K$_2$LiAs$_3$O$_9$ (Pn$\bar{3}$, no. 201) | r2SCAN | volume: 11.6 Å³ per atom
Pd8Sb (I4/mmm) | r2SCAN | volume: 15.4 Å³ per atom